DFT results

ωB97X-D3(BJ) gives the reactant complex of the gas-phase protolysis Ru(OH)Cl(CO)3 + H2O → Ru(OH)2(CO)3 + HCl (singlet) a Ru-Cl bond length (bond that breaks during the reaction) of 2.37 Å, a Mayer bond order (MBO) of the Ru–Cl bond cleaved during the reaction of 0.85, a H-O bond length (bond that breaks during the reaction) of 0.97 Å, a Mayer bond order (MBO) of the H–O bond cleaved during the reaction of 0.94, a Ru–O distance (bond formed in the reaction) of 2.16 Å and a Ru-O Mayer bond order (bond formed by the reaction) of 0.44.